CH₃CHC(O)CHCHCCH(ads) on Mo(110); rev-vdW-DF2; adsorbate net charge from Bader charge analysis: -2.40 e; work function change upon adsorption at one adsorbate per 1.12 nm²: -0.66 eV; harmonic ν_max of the adsorbate: 3009 cm^-1
SiMe3(NHSiMe3) adsorbed on hydroxylated rutile SnO2(110), with 4.7 terminal OH and 4.7 bridging OH per nm², coverage 0.78 per nm², intact; r2SCAN+rVV10; Q_Bader(adsorbate), net: 0.06 e; adsorption-induced vacuum level shift: -0.21 eV
Co(CH2CHCH)(CO)3 adsorbed on Co/Si-terminated CoSi(100); rev-vdW-DF2; adsorbate net charge from Bader charge analysis: -1.43 e; work function change upon adsorption at one adsorbate per 1.56 nm²: 0.37 eV; harmonic ν_max of the adsorbate: 3104 cm^-1
SiI adsorbate on a Ni/Si-terminated NiSi(010) slab (bulk axes b < a < c); rev-vdW-DF2; adsorbate net charge from Bader charge analysis: 0.10 e; work function change upon adsorption at one adsorbate per 1.16 nm²: 0.08 eV; harmonic ν_max of the adsorbate: 388 cm^-1
SiH₄ adsorbed on OH-terminated amorphous HfO₂ (6.7 OH nm⁻²), coverage 0.84 per nm², intact; r2SCAN+rVV10 (remark: one small patch, and a learned potential made the glass); Q_Bader(adsorbate), net: 0.00 e; adsorption-induced vacuum level shift: -0.04 eV
SiCl₄/hydroxylated m-ZrO₂(-111), bridging OH density 4.5 nm⁻², coverage 0.75 per nm², intact; r2SCAN+rVV10 (remark: partly dissociated, with a bond stretched by over 18%; a bond of the surface opens); Q_Bader(adsorbate), net: 0.06 e; adsorption-induced vacuum level shift: 1.03 eV
SiMe4 adsorbed on bare Cu2O(111), coverage 0.81 per nm², intact; r2SCAN+rVV10; Q_Bader(adsorbate), net: 0.06 e; adsorption-induced vacuum level shift: -0.65 eV
In(NMe2)3 adsorbed on amorphous InGaZnO4 with 6.9 OH per nm², coverage 0.86 per nm², intact; r2SCAN+rVV10 (remark: one small patch, and a learned potential made the glass; the surface is metastable, as it has a lower form); Q_Bader(adsorbate), net: 0.21 e; adsorption-induced vacuum level shift: -0.97 eV